DFT results

| Crystal | Symmetry | System | Method | Remark | Result |
|---|---|---|---|---|---|
| Nb₃CO₂ | P3̄m1 | lattice fixed to that of Nb₃CN₂ | PBEsol | - | mean distance to the nearest neighbour 2.171 Å; mean distance from the O site to its 6 nearest neighbours 2.245 Å |
| HfSF₂ | P4/mmm | - | HSE06 | - | calculated smallest direct gap 2.623 eV |
| ordered YIn₀.₅Ga₀.₅O₃ | P6̄m2 | - | MACE-MPA-0 (machine-learned potential) | - | formation energy -2.79 eV/atom |
| Pb2ZrTiO6 | P4/mmm | started as P4/mmm | r2SCAN | - | volume 13.4 Å³/atom |
| MoNbS₂Se₂ | P6̄m2 | - | GFN1-xTB (tight binding) | doubtful: it relaxed to a cell whose proportions differ from the given one's by over 8%; without LO-TO splitting | highest zone-center phonon frequency 340 cm-1 |
| ordered Ga₀.₅Al₀.₅N | P3m1 | biaxial ε_∥ = +2.25%, (0001) plane | GW (G0W0@PBE) | - | calculated band gap 3.54 eV |
| Co₂PtSi₆ | Immm | - | PBE | - | formation energy -0.47 eV/atom |
| Co2PdSi6 | P-3m1 | on the lattice of Co2NiSi6 | PBEsol | - | mean distance to the nearest neighbour 2.244 Å; mean distance from the Pd site to its 8 nearest neighbours 2.399 Å |
| BiAgBr₄ | P2/m | at 1 GPa | PBE | - | calculated smallest direct gap 1.411 eV |
| TiHf₄CN₄ | R3m | biaxial ε_∥ = -4.5%, (0001) plane | PBE | - | density of states within about 0.2 eV of the Fermi level 0.274 states/eV per atom |
| 2H-CuScO2 | P63/mmc | - | PBEsol | - | shear modulus (Hill average) 46.22 GPa; Young's modulus (Hill average) 125.6 GPa; elastic constant C33 390.3 GPa; elastic constant C44 18.80 GPa; transverse speed of sound in a polycrystal 3.161 km/s |
| BiMgRb | P4/nmm | - | PBE0 | - | calculated band gap 1.52 eV |